N-doped amorphous Ga-Zn-O (one N_O, Ga:Zn = 1:1), charge 0, with N bonded to Ga at 1.91 Å, Ga at 1.92 Å, Zn at 1.93 Å by DFT (r2SCAN) (remark: a learned potential made the glass) → Bader partial charge on that nitrogen -1.17 e